Calculated properties

tetragonal Cu₂Mg₂Au₃ (space group #107) was studied in r2SCAN (remark: doubtful: the cell and its end members may not have kept one structure), where its alloy formation enthalpy from the I4/mmm parent compounds Au₃Mg₄ and Au₃Cu₄ equals -26.06 meV/atom.
Within HSE06, a neutral rhodium antisite on the phosphorus site in trigonal Rh₉La₃P₂ (space group #164) (28-atom supercell) is found to have an electronic DOS in a window of about ±0.4 eV centered on the Fermi energy of 0.639 states/eV per atom.
Within r2SCAN, tetragonal CuAgMg₄ (space group #97) is found to have a unit-cell parameter a of 6.521 angstrom, a c of 5.398 angstrom, a D_calc of 3.887 g/cm^3, a mean nearest-neighbour distance of 2.751 angstrom and a smallest interatomic separation of 2.699 angstrom.
CuIrS2 (space group R-3m) was studied in optB86b-vdW (remark: doubtful: it includes the strain energy of another functional's geometry), where its ΔEf equals -0.35 eV atom⁻¹.
Within HSE06, a (100) slab of orthorhombic Y₂MgBaO₅ (space group #71) (film 7.5 angstroms in thickness) is found to have a CBM depth below vacuum of 1.26 eV.
Within HISS, the (100) surface of Ni4Cu3Zn (space group I4/mmm) (9.9 Å film) is found to have a computed band gap of 0.00 eV.
Within HSE06+D3, a two-dimensional structure of orthorhombic PtOF₂ (space group #29) (2L) is found to have an electron effective mass of 1.30 m₀.
Within PBEsol, substitutional copper on the cobalt site in full-Heusler AlCo₂Mn (12.5% Cu doping) is found to have a unit-cell parameter a of 5.656 angstrom, an average distance from the dopant site to its 8 nearest neighbors of 2.474 angstrom and a volume change per atom of 1.653 %.
Within MACE-MPA-0 (machine-learned potential), a neutral gold-site vacancy (site 2 of 3) in orthorhombic Cu₆Au₅Ni (space group #65) (pure-element reservoirs, 36-atom supercell) is found to have a defect formation enthalpy ΔHf of 1.27 eV.
Substitutional indium on the aluminum site in orthorhombic AlY₄S₃ (space group #65) (1 out of 4) was studied in r2SCAN+SOC, where its electronic DOS in a window of about ±0.4 eV centered on the Fermi energy equals 0.346 states/eV per atom.
A neutral sulfur-site vacancy (site 2 of 2) in rhombohedral Sn₃PS₄F₃ (space group #146) (pure-element reservoirs, 33-atom supercell) was studied in PBEsol, where its defect formation enthalpy ΔHf equals 0.87 eV.
Within LDA, a two-dimensional structure of Sb₂Te₅ is found to have a CBM depth below vacuum of 4.33 eV.
monoclinic Cd₅ZnSe₃S₃ (space group #6) was studied in PBEsol, where its electron effective mass equals 0.08 m₀.
VNi5 (space group C2/m) was studied in PBEsol, where its electronic DOS in a window of about ±0.2 eV centered on the Fermi energy equals 1.040 states/eV per atom, its VRH shear modulus G equals 105.5 GPa, its isotropic Young's modulus in the Voigt–Reuss–Hill (VRH) scheme equals 275.9 GPa, its Poisson's ratio νH in the Hill approximation equals 0.308, its isotropic aggregate VP equals 6.506 km s⁻¹ and its isotropic aggregate VS equals 3.427 km s⁻¹.
Within PBEsol, monoclinic GaKSe₂ (space group #15) is found to have a ΔEf of -0.91 eV atom⁻¹.
Within r2SCAN, a (100) slab of tetragonal SrRbSb (space group #129) (film 8.4 angstroms in thickness) is found to have a CBM depth below vacuum of 2.37 eV.
A (101) slab of tetragonal Ti₅GeSb₂ (space group #140) (film 4.6 angstroms in thickness) was studied in PBEsol, where its electronic DOS in a window of about ±0.2 eV centered on the Fermi energy equals 1.322 states/eV per atom.
Within HSE06, Fe substituting for Nb in WC-type NbN (space group P-6m2) (1 in 18) is found to have an electronic DOS in a window of about ±0.4 eV centered on the Fermi energy of 0.073 states/eV per atom, a spin polarisation of the electronic states near the Fermi level of 35.09 %, a net spin magnetisation per cell of 2.917 μ_B and a maximum local spin moment of 3.340 μ_B.
The (001) surface of Ru4Ni (space group Immm) (6.5 Å film) was studied in vdW-DF-cx, where its electronic DOS in a window of about ±0.2 eV centered on the Fermi energy equals 1.254 states/eV per atom.
Within LDA, In4SSeTe4 (space group Cm) (remark: doubtful: it includes the strain energy of another functional's geometry) is found to have a ΔEf of -0.30 eV atom⁻¹.
A (100) slab of orthorhombic ordered Mg₀.₂Cd₀.₂Zn₀.₆Te (space group #44) (film 8.8 angstroms in thickness) was studied in MS0, where its computed band gap equals 2.01 eV.
Within r2SCAN+rVV10, a neutral molybdenum antisite on the arsenic site (site 1 of 2) in hexagonal Mo₃Rb₂As₃ (space group #187) (32-atom supercell) is found to have an electronic DOS in a window of about ±0.4 eV centered on the Fermi energy of 0.421 states/eV per atom.
Rb6Tl3As2P (space group C2) was studied in MACE-MPA-0+D3(BJ) (machine-learned potential), where its ΔEf equals -0.24 eV atom⁻¹.
Within LDA, trigonal Al₆AsN₅ (space group #157) (remark: doubtful: it includes the strain energy of another functional's geometry) is found to have a ΔEf of -1.40 eV atom⁻¹.
Ir substituting for Rh in MgRh2 (space group Fd-3m) (1 in 16) was studied in PET-MAD-S 1.6 (machine-learned potential), where its substitution energy E_sub equals 0.01 eV.
Substitutional phosphorus on the zinc site in kesterite-type copper zinc germanium sulfide (1 out of 5) was studied in LDA (remark: doubtful: it includes the strain energy of another functional's geometry), where its substitution energy E_sub equals 3.66 eV.
A (100) slab of orthorhombic PdLa₂Ca (space group #62) (film 11.1 angstroms in thickness) was studied in r2SCAN, where its surface energy σ equals 0.87 J/m^2.
rhombohedral TlGdTe₂ (space group #166) was studied in PBEsol, where its cell volume per atom equals 33.4 Å³/atom.
Within PBEsol, a (112̄0) slab of rhombohedral ordered Ga₀.₄Al₀.₆P₀.₂As₀.₈ (space group #160) (film 4.0 angstroms in thickness) is found to have a surface energy σ of 0.64 J/m^2.
tetragonal Mo₅Ta₂ (space group #139) was studied in PBEsol, where its ΔEf equals -0.15 eV atom⁻¹.
hexagonal Hf₄GePN₂ (space group #187) was studied in PET-MAD-S 1.6 (machine-learned potential), where its ΔEf equals -1.42 eV atom⁻¹.
monoclinic SrGe₂I₅Br (space group #8) was studied in HLE16 (remark: doubtful), where its directionally averaged hole effective mass (harmonic mean) equals 1.773 m₀.